Computed values

When a freestanding 0.63-nm-thick (10-11)-oriented thin film of rhenium (No. 194) (6-atomic-layer slab, Re-terminated on both sides with an unrelaxed first interlayer spacing of 0.35 Å) is calculated with DFT-r2SCAN, the relaxed interlayer distance between layers 1 and 2 from the top is 0.229 Å, the relaxed interlayer distance between layers 2 and 3 from the top is 1.864 Å and the relaxed interlayer distance between layers 3 and 4 from the top is 0.158 Å.
We ran r²SCAN+rVV10 on calcium and tin co-doped zinc blende GaN, 4.17 at.% Ca and 4.17 at.% Sn on the cation sublattice (fully relaxed, single Ga<sub>44</sub>Ca<sub>2</sub>Sn<sub>2</sub>N<sub>48</sub> SQS) (remark: not checked against measurements) and found that its cell length a is 4.538 Å.
We ran DFT-r2SCAN on interstitial He (He<sub>i</sub>) diffusion in zirconium disilicide (No. 63) (top of the in-plane migration barrier, (010) plane, He in a 1Zr+2Si environment, host Si off-lattice) and found that its lower He vibrational frequency ħω normal to the jump path in a rigid host lattice is 57 meV and its ħω of He (stiffer of two modes perpendicular to the path, fixed host) is 88 meV.
We ran r²SCAN+rVV10 on rev-vdW-DF2 geometries on an ordered monolayer of C6H6O (R-OH → RO* + ½ H2, R = phenyl) on bare Ag(111) (3.97 molecules per nm², 2 per cell) (remark: this kind of calculation missed its lab check; such changes were mostly too negative) and found that its work function change upon coating is 0.05 eV.
We ran r²SCAN on HSE06 geometries on C on O's site next to Ti on Zr's site in monoclinic ZrO2 (P21/c) (charge +1, spin 1/2, on the O site with 3 Zr at a mean 2.09 Å, about C1 symmetry, nucleus: Ti with 1 C at 1.97 Å and 6 O at 1.98 to 2.28 Å, part of the defect, 1.97 Å from the atom with the most spin) (remark: not checked against measurements; this charge is never the stable one; the sign means little, as η is near 1) and found that its C<sub>Q</sub>(⁴⁷Ti) is 31.1 MHz.
We ran PBE0-D4//rev-vdW-DF2 on solid C9H20BN (SMILES [BH3-][N+]12CCCCC1CCCC2) (crystal of discrete molecules packed in Pnma, primitive cell of 4 f.u.) (remark: the same calculation in rev-vdW-DF2 missed its lab check on differences between like compounds; melting and decomposition are ignored) and found that its log10 of the vapor pressure in Pa at 25 °C is 1.2, its log10 of the vapor pressure in Pa at 50 °C is 2.3, its log10 of the vapor pressure in Pa at 100 °C is 4.0, its log10 of the vapor pressure in Pa at 150 °C is 5.3 and its sublimation temperature at 1 Torr vapor pressure is 319 K.
We ran harmonic transition-state theory on optB88-vdW//rev-vdW-DF2 on Cl abstraction from adsorbed AlCpCl2, giving adsorbed AlCpCl and adsorbed Cl, on Al/Ir-terminated IrAl(110) (remark: the same calculation in rev-vdW-DF2 missed its lab check on barriers; an adsorbate's ring lies on the surface, and has nearly left its metal; the saddle has no imaginary mode on a rigid slab) and found that its log10(k<sub>f</sub>/s⁻¹) at 200 °C is 8.2, its log10(k<sub>f</sub>/s⁻¹) at 300 °C is 8.9, its log10(k<sub>f</sub>/s⁻¹) at 400 °C is 9.5 and its log₁₀(k_−1/s⁻¹), reverse step, per site with θ = 1 for each reacting adsorbate, T = 300 °C is 9.0.
We ran LAK on r²SCAN geometries on an O atom (bonded to 3 In and 1 Zn at 2.15 to 2.39 Å) in amorphous In-Zn-O with In:Zn = 2:1 (pristine structure from quench run 5) (remark: such values missed their lab check; a learned potential made the glass; the sign means little, as η is near 1) and found that its oxygen-17 quadrupolar coupling C_Q is 2.57 MHz.
We ran r²SCAN+rVV10 on a Cl atom (in Cl2OV; bonded to V) of the adsorbed product of the step O-H* + VOCl3 → O-VOCl2* + HCl on OH-terminated m-HfO<sub>2</sub>(-111) (terminal OH: 2.3 nm⁻², bridging OH: 2.3 nm⁻²) (surface coverage 0.76 nm⁻²) (remark: the product may have lower forms) and found that its chlorine–vanadium bond length is 2.19 Å and its height relative to the topmost heavy atom of the surface before adsorption is 2.8 Å.
We ran LAK on r²SCAN geometries on a Zn atom (bonded to 5 O; to 4 O without the defect; 3.68 Å from the defect) at an O vacancy holding one H (charge -1; as H on metal; the missing O was bonded to 1 Ga and 2 Zn; nearest metals Ga at 1.8 Å, Zn at 1.9 Å, Zn at 2.5 Å, Ga at 2.9 Å and Zn at 3.4 Å) in amorphous mixed oxide of indium, gallium and zinc in the atomic proportions 1:3:6 (remark: such values missed their lab check; a learned potential made the glass; it may ionize in a larger cell; metals trap two of the electrons, and in HSE06 such forms are almost never as stable as charge +1) and found that its zinc-67 quadrupolar coupling C_Q is 12.7 MHz.
When the vacancy-N pair (V<sub>Al</sub>–N<sub>O</sub>) in θ-alumina (No. 12) (charge -2, spin 1, on the Al site with 4 O at a mean 1.77 Å and the O site with 3 Al at a mean 1.83 Å, about Cs symmetry, nucleus: O with 4 Al at 1.81 to 2.09 Å, 2.44 Å from the atom with the most spin) is calculated with DFT-HSE06, the ¹⁷O A-tensor eigenvalue of smallest magnitude is -17.2 MHz, the intermediate-magnitude principal value of the ¹⁷O hyperfine tensor is -17.5 MHz, the ¹⁷O A-tensor eigenvalue of largest magnitude is -36.0 MHz and the core correction A<sub>1c</sub> to the ¹⁷O Fermi-contact hyperfine coupling is 4.63 MHz.
We ran DFT-PBEsol on S substituting for Al at the coincidence interface of NiAl(110) with N-terminated wurtzite AlN(000-1) (one solute atom per 0.93 nm², matched at 8:11 surface cells, rotated by 12.4°, AlN strained by 3.7% and -2.7%) (remark: the same calculation in r2SCAN missed its lab check; an idealized interface, with no sites tried inside the AlN; a lower, rearranged form isn't counted; the conductor would break within itself first) and found that its free-surface minus interface segregation energy per solute atom (Rice-Wang, negative = embrittling), with the solute on the NiAl fracture surface is -1.20 eV.